- Hf3ZrSe6Te2 [Cm]: r²SCAN+D3(BJ) ΔEf -1.4 eV/atom
- HfZr2Ru9C3 [P-3m1, #164]: SevenNet-l3i5 (machine-learned potential) ΔEf -0.4 eV/atom
- Zr6AlGaN2 [Amm2, #38]: MACE-MPA-0 (machine-learned potential) ΔEf -1.0 eV/atom
- Sc4GeS3 [I4/mmm, #139]: SevenNet-0 (machine-learned potential) ΔEf -1.6 eV/atom
- Rb2PoCl6 [I4/m]: HSE ΔEf -1.4 eV/atom
- Ge2O3 [R-3, #148]: DFT-LDA (remark: doubtful: it includes the strain energy of another functional's geometry) ΔEf -1.8 eV/atom
- Li2TeF6 [P-31m]: r²SCAN ΔEf -2.6 eV/atom
- HfRhNiZn [I-4m2, #119]: GGA-PBEsol ΔEf -0.6 eV/atom
- MgScGaSe4 [P222, #16]: r²SCAN ΔEf -1.2 eV/atom
- YAgAl4Ge2 [R-3m]: GGA-PBEsol ΔEf -0.3 eV/atom
- HgZn3STe3 [Amm2]: GGA-PBEsol ΔEf -0.4 eV/atom
- Sc5Co4Ga [P4/mmm, #123]: PET-OMat-S (machine-learned potential) ΔEf -0.4 eV/atom
- Ca2MgTl4Al2 [C2/m, #12]: DFT-LDA ΔEf -0.2 eV/atom
- Mo2PtPd6 [C2/m]: r²SCAN-L (remark: doubtful: it includes the strain energy of another functional's geometry) ΔEf -0.1 eV/atom
- Ca2HgI4 [R-3m]: DFT-LDA (remark: doubtful: it includes the strain energy of another functional's geometry) ΔEf -1.6 eV/atom
- Mg6Y6Rh2Ag2ZnAu [P-6, #174]: r²SCAN ΔEf -0.5 eV/atom